Simulation summary

GaAl6 intermetallic in C2/m, (100) surface, 14.1 Å film by DFT-LDA => density of states N(E) averaged over approximately E_F ± 0.2 eV 0.428 states/eV per atom